Within PET-MAD-S 1.6 (machine-learned potential), BaPb4Te5 (Immm) (remark: without LO-TO splitting) is found to have a highest phonon wavenumber at q = 0 (without LO–TO splitting) of 148 cm-1.
Within rVV10, TaPt2Se3Te3 (Cm) is found to have an E_f of -0.3 eV atom⁻¹.